Simulation summary

We ran PBEsol on rescaled r2SCAN geometries on a freestanding (111) thin film (t = 0.71 nm) of ScAl3 (Pm-3m) (3 layers of atoms, upper face decorated with ordered oxygen adatoms (3.5 nm⁻²), J ∥ [10-1], T = 300 K) (remark: not checked against measurements) and found that its fraction of bulk conductivity at the same constant scattering time is 0.282.